| crystal | method | remark | result |
|---|---|---|---|
| one HCl molecule on free-standing monolayer h-BN with a triangular nine-atom hole (six B and three N) whose 9 rim atoms each carry one H | r2SCAN+rVV10 | r2SCAN+rVV10 missed its lab check on the few such cases measured; Cl comes free of the sheet; one such state, which may not be the lowest | energy relative to the free gas (dissociated) -0.55 eV |
| one HF molecule on free-standing graphene with a divacancy whose 4 rim atoms are replaced by O | rev-vdW-DF2 on r2SCAN+rVV10 geometries | r2SCAN+rVV10 missed its lab check on the few such cases measured; partly strain, at r2SCAN+rVV10's lattice constant | permeation transition-state energy relative to the gas phase 3.06 eV; energy barrier Eb for crossing the membrane from the physisorption well 3.37 eV |